Simulation summary

| Formula | Case | Method | Remark | Intrinsic-atomic-orbital (IAO) charge of Ga (ground state) [e] |
|---|---|---|---|---|
| all-amorphous HfO$_2$-on-InGaZnO$_4$ stack | Ga atom (bonded to 5 O at 1.85 to 2.09 Å; 2.2 Å from the defect's centre; 3.2 Å into the amorphous InGaZnO4 from the interface) at interstitial H (charge +1; 1.0 Å into the amorphous InGaZnO4 from the interface) in a stack | hybrid DFT (HSE06) | one small model of the interface | 1.06 |
| HfO2 on GaN(0001) | Ga atom (bonded to 3 N at 2.05 to 2.08 Å and 1 Hf at 2.96 Å; 3.8 Å from the defect's centre; 0.6 Å into the GaN from the interface at the Ga face (0001) of GaN) at an O vacancy (charge 0; 2.5 Å into the amorphous HfO2 from the interface at the Ga face (0001) of GaN) in a stack | hybrid DFT (HSE06) | one small model of the interface; atoms move off their sites | 0.25 |
| GaN capped with Si$_3$N$_4$ on its polar surfaces | Ga atom (bonded to 3 N at 1.86 to 1.87 Å; 2.4 Å from the defect's centre; 5.8 Å into the GaN from the interface at the Ga face (0001) of GaN) at an N vacancy (charge +3; 6.0 Å into the GaN from the interface at the N face (000-1) of GaN) in a stack | hybrid DFT (HSE06) | one small model of the interface | 0.88 |